Q: What does RPBE on r²SCAN geometries give for a vacancy of Cu in amorphous Cu50Ta50 (mean over sites) (remark: not checked against measurements; a learned potential made the glass; only 2 sites gave a value; sites were chosen for an easy hop of the host's atom)?
A: The energy barrier for a neighboring Cu atom to hop into the vacancy is 0.59 eV.